First-principles data

PBEsol predicts that zincblende SiGe has a hole effective mass m$_h$* harmonically averaged over directions of 0.143 m₀.
PBEsol gives NbTaLu$_2$O$_8$ [P2, No. 3] a hole effective mass m$_h$* harmonically averaged over directions of 1.724 m₀.
r2SCAN predicts that ZrGeSi$_2$O$_8$ [P2/m, No. 10] (+2% isotropic strain within the (100) plane) has a hole effective mass m$_h$* harmonically averaged over directions of 1.762 m₀.
PBE predicts that SnTi2O6 [C222] (remark: doubtful) has a hole effective mass m$_h$* harmonically averaged over directions of 2.829 m₀.
PBE+D3(BJ) predicts that ZrZnO$_2$Br$_2$ [P4mm, No. 99] (remark: doubtful) has a hole effective mass m$_h$* harmonically averaged over directions of 1.002 m₀.
PBE predicts that Sc2In2AlN5 [I4mm] (remark: doubtful: the gap is so narrow that the bands may be inverted) has a hole effective mass m$_h$* harmonically averaged over directions of 0.639 m₀.
LDA gives Zn$_4$MgS$_5$ [R3m, No. 160] (at 16 GPa) a hole effective mass m$_h$* harmonically averaged over directions of 0.449 m₀.
PBEsol+D3(BJ)-ATM predicts that BiHfBaKO$_6$ [F-43m, No. 216] (at 12 GPa) (remark: doubtful) has a hole effective mass m$_h$* harmonically averaged over directions of 1.268 m₀.